crystal	space group	theory	result
GeOSe	C2	r2SCAN+rVV10	stiffness matrix element C$_{46}$ 4.7 GPa
CaCu$_2$GeS$_4$	No. 121	r2SCAN	stiffness matrix element C$_{11}$ 104 GPa; stiffness matrix element C$_{12}$ 68.8 GPa; stiffness matrix element C$_{13}$ 59.3 GPa; stiffness matrix element C$_{33}$ 57.4 GPa; stiffness matrix element C$_{44}$ 25.6 GPa; stiffness matrix element C$_{66}$ 16.4 GPa